{"formula": "ordered HgAs0.75P1.25", "sg": "P1", "xc": "r²SCAN+rVV10", "bulk modulus K [GPa]": 32}
{"formula": "As8Cd4Ge2SiSn", "sg": "P2", "xc": "r²SCAN+rVV10", "bulk modulus K [GPa]": 64}